Compound & Symmetry & System & Theory & Result \\
\hline
HfTiB2 & Pmc21 & - & revPBE & DOS within ~0.2 eV of E_F 0.505 states/eV per atom \\
Ga₃AlN₄ & No. 8 & (100) in-plane biaxial strain of +3% & LDA & electron effective mass 0.20 m0 \\